Calculated properties

1. Na2Ag2Br3I [P4/mmm]: SG4 transverse speed of sound in a polycrystal 1.481 km/s, elastic Debye temperature 168.1 K